Computed values

Compound  Space group  Case  Functional  Maximum host-atom displacement [Å]
LiH₃Se₂O₆  P1, triclinic  Seᵢ⁰, 72-atom supercell  HSE  1.408